Calculated properties

PBEsol ΔSCF on r²SCAN+rVV10 geometries gives a surface Ti atom (bonded to 8 Si, and to Cl of the adsorbate; level with the adsorbate-free surface's top heavy atom; one of 3 alike) beside reacted WCl5 (split into Cl4W (on Si and Ti) and Cl (on Ti)) on bare TiSi2 (001) substrate (C54 phase) (areal coverage of 0.64 per square nanometer) (remark: its lab check passed, but had no case like this; the thin slab distorts; the surface is metastable, as it has a lower form; its calibration, in a metal, may not carry over; other products may be lower) a Ti 2p3/2 binding energy (referenced to the Fermi level, calibrated to one measured line) of 453.93 eV.

r²SCAN with HSE06 band edges gives a silver-on-boron substitution (AgB) in zincblende boron monophosphide [F-43m] (remark: less sure for a partly filled d or f shell) a charge-state transition level (0/+1) referenced to the VBM of 0.68 eV, a charge-state transition level (0/+1) under the CBM of 1.28 eV, a charge-state transition level (−1/0) referenced to the VBM of 1.23 eV and a charge-state transition level (−1/0) under the CBM of 0.74 eV.

RPBE predicts that diffusion of the interstitial B along the Σ5 (210)[001] symmetric tilt grain boundary in L12 Al3Sc (remark: not checked against measurements) has a defect formation energy at the boundary minus that of the same defect in bulk Al3Sc of -0.71 eV.

B3LYP-D4/C-PCM predicts that transition state 1 of the Si(NHSiH3)(NH2)2-NHSiH3 + H2PO4⁻ reaction in water (Si-N cleavage, silicon nitride cluster model) (3 further explicit waters, etchant at 1 mol/L, associative path; at this point: Si-O forms) has a Si–N distance to the leaving group of 1.744 Å, an imaginary frequency magnitude of 76 cm⁻¹, an incipient Si–O bond length of 2.377 Å and an angle between the forming bond and the leaving-group bond of 179 degrees.

ωB97M-V/SMD//B3LYP-D4 predicts that the transformation of HF plus SiH2(OH)(SiH3) into SiHF(OH)(SiH3) plus H2 under aqueous conditions (1 M undissociated species in pure water, implicit solvent only) (remark: checked against only a few measurements; the continuum hydrates HF too weakly) has a ΔG_rxn at 25 °C of -113.0 kJ/mol and a ΔE_rxn (electronic) of -110.6 kJ/mol.

DFT (PBEsol) gives the band of the Si-C stretch of CH2 bonded to C and Si (one mode per cell) at the reacting site after the step O-H* + Si(nPr)Cl3 → O-Si(nPr)Cl2* + HCl on hydroxylated (-111)-oriented monoclinic HfO2 surface with 2.3 × 10¹⁴ terminal and 2.3 × 10¹⁴ bridging OH per cm² (lateral cell size 1.3 nm²) (remark: such values missed their lab check in r2SCAN+rVV10; the product may have lower forms) a harmonic frequency ω of 709 cm⁻¹.

r²SCAN+rVV10 gives perovskite BaZrO3 containing 1 Ba vacancy and 2 interstitial H per 8 formula units (Pmm2 symmetry, lowest in energy of the configurations tested, relaxed at zero stress) (remark: not checked against measurements) an effective number of nearest neighbors around Zr of 5.9, a maximum displacement d_max of Zr from its ideal site of 0.10 Å, a maximum displacement d_max of O from its ideal site of 0.42 Å, an average H–ligand bond length of 0.969 Å, a smallest nearest-neighbor distance around H of 0.969 Å and an effective number of nearest neighbors around H of 1.

HSE06 on r²SCAN geometries gives an In atom (bonded to 6 O; 3.92 Å from the defect) at an O vacancy (charge 0; the missing O was bonded to 2 In and 1 Ga; nearest metals Ga at 1.6 Å, In at 1.9 Å, In at 2.6 Å, Ga at 3.1 Å and In at 3.6 Å) in a-InGaO (In:Ga = 2:1) (remark: such values missed their lab check, which had only other elements; a learned potential made the glass) a nuclear quadrupole interaction constant C_Q(¹¹⁵In) of -214 MHz.

B2GP-PLYP-D3(BJ)//ωB97X-D3(BJ) gives the gas-phase dissociative electron attachment e⁻ + TeMe(NEt2) → Te(NEt2)⁻ + CH3 (remark: not checked against measurements) a minimum energy thermochemically required for the reaction at 0 K of 0.38 eV.

rev-vdW-DF2 gives C4F6 (hexafluorobutadiene) adsorbed on bare Cu(100) (associative (non-dissociative) adsorption at 0.99 nm⁻²) (remark: the same calculation in r2SCAN+rVV10 missed its lab check) an adsorption energy (negative if bound) of -0.69 eV.

harmonic transition-state theory on optB88-vdW//rev-vdW-DF2 predicts that cyclo[C(CH3)(O)CHCCCH]_ad → CH3C(O)CHCCCH_ad on the (100) surface of Rh (remark: the same calculation in rev-vdW-DF2 missed its lab check on barriers) has a 200 °C forward rate constant, log10(k/s⁻¹) of 3.1, a 300 °C forward rate constant, log10(k/s⁻¹) of 5.0, a 400 °C forward rate constant, log10(k/s⁻¹) of 6.4 and a log10 kr (s⁻¹) for the reverse reaction at 300 °C of -2.7.

rev-vdW-DF2 predicts that the surface reaction SiH4* + Cl* ⟶ SiH3* + HCl* over Si-terminated NiSi2(111) with 9.5 nm⁻² of preadsorbed Cl (simulation cell of 1.15 nm² in the surface plane) (remark: the barrier may be too high, as the path starts above the reactants' lowest state; the surface itself rearranges; the layer rearranges into a higher form than its reference, and a lower one may exist) has a breaking Si-H bond distance at the TS of 1.91 Å, a TS H···Cl distance (bond formation) of 1.46 Å, a transition-state imaginary-mode wavenumber with immobile slab atoms, sign dropped of 289 cm⁻¹, a net Bader charge on the adsorbate in the activated complex of -0.06 e and a zero-point energy correction to the forward activation energy of -0.04 eV.

transition-state theory with Eckart tunneling on ωB97M-V//ωB97X-D3(BJ) gives the gas-phase reaction MoO2Br2 + SiCl(OSiH3)3 → MoO2BrCl + SiBr(OSiH3)3 (second reactant: a molecular model of a chloride; surface modeled: silica) (remark: not checked against measurements) a log10 k_HPL at 100 °C (k in cm³/molecule/s) of -33.2, a log10 k_HPL at 200 °C (k in cm³/molecule/s) of -29.8, a log10 k_HPL at 300 °C (k in cm³/molecule/s) of -27.5 and a log10 k_HPL at 400 °C (k in cm³/molecule/s) of -25.8.

harmonic transition-state theory on rev-vdW-DF2 predicts that the reaction Mo(PhEt)2* → Mo(PhEt)* + PhEt* on Mo(110) precovered with 1.1 PhEt per nm² (1.75 nm² cell, PhEt: ethylbenzene) (remark: this method missed its lab check on clean surfaces' barriers; only an estimate, as no saddle converged; may be too fast, as any rise to the separated fragments isn't counted) has a 200 °C forward rate constant, log10(k/s⁻¹) of 1.3, a 300 °C forward rate constant, log10(k/s⁻¹) of 3.1 and a 400 °C forward rate constant, log10(k/s⁻¹) of 4.4.

ωB97X-D3(BJ) predicts that the gas-phase reaction MoH2Cp2 + Si(NH2)4 → MoH2(NH2)Cp + Si(NH2)3(cyclo[CHCHCHCHCH]) (second reactant: a molecular model of an amino group; surface modeled: silicon nitride) has a first reactant's reacting Mo–C bond length of 2.22 Å, a MBO of the reacting Mo–C bond in reactant 1 of 2.41, a Hirshfeld charge q_Mo in reactant 1 of 0.35 e, a length of the silicon–nitrogen bond that reacts in the second reactant of 1.72 Å, a MBO(Si–N) for the reacting bond in the second reactant of 1.18 and a Hirshfeld charge at the Si center of the second reactant of 0.46 e.

ωB97X-D3(BJ) predicts that the gas-phase formation of Mo(OOH)Cl3 and HCl from MoCl4 and H2O2 by protonolysis has a d(Mo–O) of the new bond in the first product of 1.88 Å, a first-product Mayer bond order for the newly created Mo–O bond of 1.21, a Hirshfeld atomic charge of molybdenum in product 1 of 0.64 e, a d(H–Cl) of the new bond in the second product of 1.28 Å and a second-product Mayer bond order for the newly created H–Cl bond of 0.99.